DFT results

BaRhCu2 (space group R3m), neutral V_Rh, calculated in a cell of 32 atoms by r2SCAN meta-GGA -> average nearest-neighbor outward relaxation at the defect site 0.002 Å, max. displacement of host atoms 0.268 Å